DFT results

Ca2Cu3PdGe2P2 (C2), +2.4% biaxial strain in the (001) plane / DFT (r2SCAN) / unit-cell edge length a 5.877 Å / unit-cell parameter b 10.33 Å / lattice parameter c 5.631 Å / ρ 5.678 g/cc / mean nearest-neighbour distance 2.544 Å / shortest Cu–neighbor distance in the first coordination shell 2.398 Å